First-principles data

As$_3$In$_4$P (P$\bar{4}$3m, cubic), Si on the As site (SiAs), sublattice concentration 1/12
functional: PBE+D3(BJ)
remark: doubtful: it includes the strain energy of another functional's geometry
ΔE$_{sub}$: 1.44 eV

TiNb$_2$N$_3$ (titanium niobium nitride) (P2$_1$/m, monoclinic), Bi on the Ti site (BiTi), sublattice concentration 1/4
functional: r2SCAN
ΔE$_{sub}$: 8.05 eV

TaNbAl$_6$ intermetallic (C2/m, monoclinic), Sn on the Al site (SnAl) (next to 8 Al, 3 Nb and 1 Ta), sublattice concentration 1/18
functional: r2SCAN
remark: doubtful: it includes the strain energy of another functional's geometry
ΔE$_{sub}$: 1.31 eV

CSZr$_2$ MAX phase (P6$_3$/mmc, hexagonal), Hf on the Zr site (HfZr), sublattice concentration 1/16
functional: PET-MAD-S 1.6 (machine-learned potential)
ΔE$_{sub}$: 0.10 eV

Li$_6$PtPb$_2$ intermetallic (P$\bar{6}$2m, hexagonal), Sn on the Pb site (SnPb), sublattice concentration 1/6
functional: PBEsol
remark: doubtful
ΔE$_{sub}$: -0.25 eV

pyrite CuS$_2$, Se on the S site (SeS), sublattice concentration 1/16
functional: LDA
ΔE$_{sub}$: 0.40 eV

Ba5Sn3 (Fmmm), As substituting for Sn (8-fold site), 1 in 12
functional: PBEsol
ΔE$_{sub}$: -0.64 eV

GeSn$_7$ (P$\bar{4}$3m, cubic), In on the Ge site (InGe), sublattice concentration 1/4
functional: PBEsol
remark: doubtful: it includes the strain energy of another functional's geometry
ΔE$_{sub}$: -0.13 eV

SnSi$_{13}$ (tin silicide) (R3, rhombohedral), Co on the Si site (CoSi) (site 4 of 5), sublattice concentration 1/26
functional: PBEsol
ΔE$_{sub}$: 1.47 eV

GaAlO3 (R32), Ge substituting for Ga, 1 in 8
functional: PET-OMat-S (machine-learned potential)
ΔE$_{sub}$: 1.93 eV

Sr$_2$TiRuO$_6$ (strontium titanium ruthenium oxide) (P4/mmm, tetragonal), La on the Sr site (LaSr), sublattice concentration 1/8
functional: r2SCAN
ΔE$_{sub}$: -1.93 eV

thortveitite-type As$_2$Mg$_2$O$_7$, P on the As site (PAs), sublattice concentration 1/6
functional: MACE-MPA-0 (machine-learned potential)
ΔE$_{sub}$: -3.89 eV

ThPdSn intermetallic (F$\bar{4}$3m, cubic), La on the Th site (LaTh), sublattice concentration 1/8
functional: PBEsol
ΔE$_{sub}$: 0.13 eV

Cu$_2$ZnSnS$_4$ (copper zinc tin sulfide) (I$\bar{4}$, tetragonal), Cd on the Zn site (CdZn), sublattice concentration 1/4
functional: PBEsol
ΔE$_{sub}$: 0.48 eV

O$_7$ScSi$_2$Y (C2, monoclinic), Al on the Si site (AlSi), sublattice concentration 1/6
functional: r2SCAN
ΔE$_{sub}$: 2.68 eV

TaSi5C6 (P3m1), P substituting for C (site 3 of 6), 1 in 24
functional: PET-OMat-S (machine-learned potential)
ΔE$_{sub}$: 1.34 eV

CdHgSSe (P3m1), P substituting for Se, 1 in 9
functional: PBE+D3(BJ)
remark: doubtful: it includes the strain energy of another functional's geometry
ΔE$_{sub}$: 1.85 eV

In$_4$GaSb$_5$ (indium gallium antimonide) (Cm, monoclinic), Pb on the In site (PbIn) (site 3 of 4), sublattice concentration 1/12
functional: RPBE
remark: doubtful: it includes the strain energy of another functional's geometry
ΔE$_{sub}$: 0.86 eV

Co$_3$NiSi$_8$ (cobalt nickel silicide) (Pm$\bar{3}$m, cubic), Cu on the Ni site (CuNi), sublattice concentration 1/4
functional: LDA
remark: doubtful: it includes the strain energy of another functional's geometry
ΔE$_{sub}$: 1.35 eV

O$_4$SiTi (P2, monoclinic), Al on the Ti site (AlTi) (site 2 of 2), sublattice concentration 1/6
functional: r2SCAN
remark: doubtful: it includes the strain energy of another functional's geometry
ΔE$_{sub}$: 3.27 eV

Ta3NbS7Se (P3m1), Cl substituting for Se, 1 in 4
functional: PET-OMat-S (machine-learned potential)
remark: doubtful: it includes the strain energy of another functional's geometry
ΔE$_{sub}$: -1.08 eV

GeSi$_2$Sn (P3m1, trigonal), Bi on the Ge site (BiGe), sublattice concentration 1/9
functional: PBE
remark: doubtful: it includes the strain energy of another functional's geometry
ΔE$_{sub}$: 1.32 eV

C$_2$SiTi (P3m1, trigonal), N on the C site (NC) (site 8 of 8), sublattice concentration 1/24
functional: SevenNet-0 (machine-learned potential)
ΔE$_{sub}$: -3.34 eV

CN$_3$Nb$_2$Ti$_2$ (Pmmm, orthorhombic), Sn on the Ti site (SnTi) (next to 6 N), sublattice concentration 1/8
functional: PBEsol
ΔE$_{sub}$: 5.97 eV

MgZnTe$_2$ (magnesium zinc telluride) (R3m, rhombohedral), Ga on the Zn site (GaZn) (site 1 of 2), sublattice concentration 1/8
functional: r²SCAN+D3(BJ)-ATM
remark: doubtful: it includes the strain energy of another functional's geometry
ΔE$_{sub}$: 1.24 eV

GeMg$_2$O$_6$Sn (R3, rhombohedral), In on the Sn site (InSn), sublattice concentration 1/4
functional: SevenNet-l3i5 (machine-learned potential)
ΔE$_{sub}$: 1.30 eV

GaIn$_2$S$_3$Se (P3m1, trigonal), Cd on the In site (CdIn) (6-fold site), sublattice concentration 1/8
functional: rev-vdW-DF2
ΔE$_{sub}$: -0.72 eV

SnPtSe4 (P-3m1), Bi substituting for Sn, 1 in 4
functional: optB86b-vdW
remark: doubtful: it includes the strain energy of another functional's geometry
ΔE$_{sub}$: 0.64 eV

ScInAl$_2$N$_4$ (scandium indium aluminum nitride) (I$\bar{4}$, tetragonal), Ge on the In site (GeIn), sublattice concentration 1/4
functional: PET-OMat-S (machine-learned potential)
ΔE$_{sub}$: 0.12 eV

MgCdZnO$_3$ (magnesium cadmium zinc oxide) (P1, triclinic), Cl on the O site (ClO) (next to 1 Cd and 3 Mg), sublattice concentration 1/12
functional: PBEsol
ΔE$_{sub}$: 2.19 eV

S$_5$Se$_3$Sn$_4$ (R3m, rhombohedral), Bi on the Sn site (BiSn) (next to 3 S and 3 Se), sublattice concentration 1/8
functional: r2SCAN
ΔE$_{sub}$: 1.17 eV

InAl$_3$As$_4$ (indium aluminum arsenide) (I4/mmm, tetragonal), Cd on the Al site (CdAl) (site 2 of 2), sublattice concentration 1/12
functional: SevenNet-l3i5 (machine-learned potential)
ΔE$_{sub}$: 0.00 eV